crystal, space group, system, theory, remark, result
cubic O3SrTi, -, substitutional N on the O site (N_O), HSE, the host's gap is unsure; not checked against measurements, (2+/3+) triple donor level above the valence band 1.13 eV; (2+/3+) triple donor level below the conduction band 2.20 eV; (-/2+) transition level above the valence band 1.65 eV; (-/2+) transition level below the conduction band 1.68 eV
hexagonal GaN, -, "substitutional Ca on the Ga site (Ca_Ga), total magnetic moment 1 μB for q = 0 and 0 μB for q = -1", HSE, such values missed their lab check, "ħΩ (charge 0, 0/-1 configuration coordinate) 30 meV; Franck–Condon shift dFC in charge state -1, from the geometry of charge state 0 0.63 eV; electron–phonon coupling strength (Huang–Rhys factor) in charge state -1, from the geometry of charge state 0 16; ħΩ (charge -1, 0/-1 configuration coordinate) 34 meV; emission linewidth at 0 K for electron capture by the 0 charge state 0.41 eV"
amorphous Ga2O3, -, "O atom (bonded to 3 Ga; 3.56 Å from the defect) at an O vacancy holding two H (charge +2; as one H on metal and a hydroxyl; the missing O was bonded to 3 Ga; nearest metals Ga at 1.8 Å, Ga at 1.9 Å, Ga at 2.4 Å, Ga at 3.1 Å and Ga at 3.5 Å)", r²SCAN, "not checked against measurements; a learned potential made the glass; without the cell's charged background, about 0.2 eV higher per unit of positive charge; with the core hole its sign may differ", "O 1s binding energy shift in the initial-state approximation, relative to the O mean in the pristine film 1.15 eV; initial-state O 1s core-level binding energy shift relative to the same atom in the defect-free structure 0.29 eV"
bixbyite In2O3, -, "substitutional Cu on the In site (Cu_In), most favourable atomic arrangement for each defect charge", HSE, the spin is unsure; not checked against measurements, (0/+) donor level above the valence band 0.30 eV; rate of change with pressure of ET − EV for the (+1/0) level -13 meV/GPa; ∂(E_CBM − ε(+1/0))/∂P 50 meV/GPa
a-SiO2 with an OH site density of 4.1 sites/nm², -, "reaction O-[C4H12NSi]* + Ti(NMe2)4 → O-Ti(NMe2)3* + [C4H12NSi]NMe2 (Ti(NMe2)4 = tetrakis(dimethylamido)titanium) at a full inhibitor layer of bis(dimethylamino)dimethylsilane (bound by SiMe2(NMe2)2 + H* → SiC4H12N* + C2H7N; 2.1 per nm²), slab cell with a surface area of 1.45 nm²", r2SCAN+rVV10, not checked against measurements; an unconfirmed saddle; one patch of a glass that a learned potential made; the slab has a lower form, ETS relative to the separated reactants 1.51 eV; Ea from the adsorbed state 2.23 eV
Cu, Fm-3m, I on Cu's site, r2SCAN + defect scattering theory, -, specific residual resistivity (dilute limit) 9.36 μΩ cm per at.%
the gas-phase dissociative ionization e⁻ + ZnEt(OtBu) → ZnEt⁺ + OtBu + 2 e⁻, -, -, ωB97M-V//ωB97X-D3(BJ), not checked against measurements, thermochemical threshold at 0 K 10.76 eV
Se_i (within the layer) in free-standing single-layer GaSe, -, -, rev-vdW-DF2, -, lowest-energy charge state for a mid-gap Fermi level 0.00 e
the C11b MoSi2(110) / CsCl-type IrAl(110) junction, -, "listed from the bottom up, matched at 8:11 surface cells, strained by up to 2%, each crystal's close-packed rows turned from the last one's by 13°", r²SCAN, an idealized interface, net charge per unit area of the bottom MoSi2 from Bader analysis 0.4 e/nm²; net Bader charge per unit area of the upper IrAl -0.4 e/nm²
m-O2Zr, -, "substitutional Si on the Zr site (Si_Zr), charge -1, spin 1/2, about C1 symmetry, nucleus: O with 3 Zr at 2.08 to 2.18 Å, 2.69 Å from the atom with the most spin", HSE, -, ¹⁷O hyperfine coupling (Axx + Ayy + Azz)/3 -25.3 MHz; electron–nuclear dipolar coupling constant T for ¹⁷O (A∥ = A_iso + 2T) -3.49 MHz; nuclear quadrupole coupling constant of ¹⁷O 0.90 MHz; ηQ 0.48; N↑ − N↓ in the atom's Voronoi cell 0.038 electrons; site-projected net spin of s character (PAW sphere) 0.003 electrons
gas-phase dissociation AlMe2(NSi2H6)⁺ → AlMe2 + NSi2H6⁺ (rearranged), -, -, ωB97M-V//ωB97X-D3(BJ), not checked against measurements, 0 K dissociation energy 1.95 eV
the second transition state in the aqueous cleavage of the Si-O bond of Si(OSiH3)(OH)2-OSiH3 (a cluster model of SiO2) by HF, -, "3 further explicit waters, etchant at 1 mol/L, associative path; at this point: H transfer", ωB97M-V/SMD//B3LYP-D4, -, Wiberg bond order (WBO) of the silicon–oxygen bond to the leaving group 0.45; IAO charge on the central Si atom 1.91 e; partial charge on the leaving oxygen from intrinsic atomic orbital analysis -0.92 e